Simulation summary

| formula | system | method | remark | result |
|---|---|---|---|---|
| clean Ru(0001) | reaction HfCl4 → HfCl3* + Cl*, in-plane cell area 1.01 nm² | r2SCAN+rVV10 | not checked against measurements | reaction energy to the adsorbed products, relative to the separated reactants -2.92 eV |
| MoHOCl3 + H → MoOCl3 + H2 reaction with all species adsorbed on Mo(110) | - | optB88-vdW//rev-vdW-DF2 | this method puts whole depositions too far uphill | ΔEr (each adsorbed species calculated separately) 0.44 eV |
| amorphous SiO2 with 4.1 OH per nm² | reaction [C2H2N3]* + Ru(EtCp)2 → EtCp* + [C2H2N3]Ru(EtCp) (Ru(EtCp)2 = bis(ethylcyclopentadienyl)ruthenium) at a full inhibitor layer of 1,2,4-triazole (bound by triazole + OH* → C2H2N3* + H2O; 3.4 per nm²), 1.45 nm² cell | ωB97M-V//r2SCAN+rVV10 | not checked against measurements; one patch of a glass that a learned potential made; the by-product is still bonded; the slab has a lower form | reaction energy to the intermediate prior to byproduct loss, referenced to infinitely separated reactants 1.21 eV |
| AlBr2Cl(ads) → AlBr2(ads) + Cl(ads) on Al-terminated γ-TiAl(110) | - | optB88-vdW//rev-vdW-DF2 | this method puts whole depositions too far uphill | ΔEr (each adsorbed species calculated separately) 0.12 eV |